{"compound": "BaGa4O7", "space_group": "P6_3/m", "method": "r2SCAN meta-GGA", "mean electron mass [m_e]": 0.32}
{"compound": "Ra2Ru7O18", "space_group": "P-1", "method": "r2SCAN meta-GGA", "energy above hull [meV/atom]": 0.0, "cohesive energy [eV/atom]": 5.13, "density [g/cm³]": 7.21, "formation energy with spin-orbit coupling [eV/atom]": -1.492}